amorphous HfO2 with 6.7 OH per nm², N atom (bonded to 2 C and Ta; one of 4 alike) of intact adsorbed Ta(NMe2)5, coverage 0.84 per nm² by PBEsol ΔSCF on r2SCAN+rVV10 geometries (remark: its lab check passed, but had no case like this; one small patch, and a learned potential made the glass; a bond of the surface opens) => N 1s binding energy (referenced to the vacuum level of the adsorbate-free surface, calibrated to one measured line) 402.51 eV